Calculated properties

| Crystal | Symmetry | Case | Method | Result |
|---|---|---|---|---|
| La3B2C2N2 | C2/m | -1% biaxial strain in the (100) plane | r2SCAN | volume 15.7 Å^3/atom |
| Rh3Au | Pm-3m | - | r2SCAN | formation energy from the elements 0.20 eV atom⁻¹ |
| Co5PtPdNi3 | Amm2 | - | HSE06 | net magnetic moment μ 1.33 μB per atom |
| Ba3SrIr2O9 | P-3m1 | - | PBEsol | volume 15.5 Å^3/atom |
| GaB4NP4 | R3m | - | MACE-MPA-0 (machine-learned potential) | volume 11.6 Å^3/atom |
| LuSbO4 | I4_1/amd | on the lattice of LuVO4 | PBEsol | C11 340.9 GPa; C12 113.7 GPa; C13 174.3 GPa; C33 444.3 GPa; C44 39.73 GPa |
| ZrNbGaC | P-6m2 | - | HSEsol | volume 15.1 Å^3/atom |
| 4H-Ge | P63/mmc | +2% uniaxial strain along [0001] | r2SCAN | average lateral strain -0.244 % |
| Mn2Fe5Pd3 | P2/m | - | r2SCAN | net magnetic moment μ 2.24 μB per atom |
| C7H13Cl2N | P2_12_12_1 | - | PBEsol+D3 | calculated lowest direct bandgap 5.039 eV |
| EuMgSb | I4/mmm | - | PBEsol | net magnetic moment μ 2.33 μB per atom |
| K4NaLiB2P4 | Cm | - | LDA | hole conductivity effective mass (directional harmonic mean) 0.981 m_0 |